First-principles data

Compound  Symmetry  Case  Theory  Result
Mg₈V₁₅O₂₉(BO₃)  P1, #1  -  r²SCAN+U  calculated bandgap energy 1.06 eV
Na3GaSiO5  Pna21  -  r2SCAN  calculated bandgap energy 3.76 eV
α-hafnium nitride iodide  -  -  HSEsol  calculated Eg^dir 2.54 eV; density 7.39 g/cm3
CsPb₁₀ScHfO₂₄  Cm, #8  -  r²SCAN+rVV10  density 7.60 g/cm3; decomposition energy ΔEd (compound minus competing phases) 68 meV per atom; cohesive energy 4.43 eV per atom
Co₅Ge  P-3m1, #164  (12-32) face  r2SCAN  surface formation energy 2.17 J/m2
Ba₂Mg₂CuP₃  P6₃/mmc, #194  -  r²SCAN+rVV10  modulus of rigidity 41 GPa; tensile modulus 100 GPa
MgIn₄Sn  P-6m2, #187  -  r²SCAN+rVV10  density 6.66 g/cm3; decomposition energy ΔEd (compound minus competing phases) 87 meV per atom; cohesive energy 2.62 eV per atom; DOS(EF) 0.44 per eV per atom
orthorhombic barium orthosilicate  -  N_O defect  r²SCAN, against HSE06's band edges  position of the defect's donor level below E_CBM 4.85 eV; acceptor level above the VBM 2.72 eV; energy depth of the deepest N-related level 2.72 eV
Ag₂CdSnSe₂S₂  Pc, #7  (010) face  the study of adsorption in HSE06+D4 (starting from r²SCAN+rVV10's structures)  O adsorption energy (HSE06+D4) 2.44 eV; S adsorption energy (HSE06+D4) 0.83 eV; ΔE_O* − ΔE_S* at the HSE06-D4 level 1.61 eV
AlIrV₂O₈  Cmm2, #35  -  r²SCAN+U  calculated bandgap energy 0.00 eV
Ba₅Nb₂O₉(O₂)  C2/c, #15  -  r2SCAN  high-frequency dielectric constant ε∞ (r2SCAN) 4.03
Pt₃InSn₅  C2/m, #12  -  r2SCAN  ΔHf -0.46 eV per atom